First-principles data

Crystal  Space group  Method  Theoretical Eg [eV]
Ir₇NiGe₄  C2/m  HSE  0.00